* stack of ZrO2 (monoclinic, (010) orientation) between TiN(001) electrodes with its oxygen content raised by 5.5 atoms/nm², O atom (bonded to 3 Zr at 2.08 to 2.24 Å and 1 La at 2.34 Å; bonded to the added La; 4.6 Å into the monoclinic ZrO2(010) from the electrode's outer plane) at La on Zr's site (2.8 Å into the monoclinic ZrO2(010) from the electrode's outer plane) in a stack: LAK ΔSCF on r2SCAN geometries (remark: atoms' shifts narrowly missed their lab check; one small model of the interface; includes a wider rearrangement of the stack; the oxide's binding energies are probably too high) O 1s binding energy relative to the Fermi level, calibrated to one measured line 530.47 eV
* W at the Σ13 (31-40)[0001] symmetric tilt grain boundary in hcp Ru, one solute atom per 0.83 nm²: GGA-PBEsol (remark: only its sign in r2SCAN was checked against measurements) Rice-Wang change in work of separation per solute atom, solute left in its as-cleaved position (negative if embrittling) 0.35 eV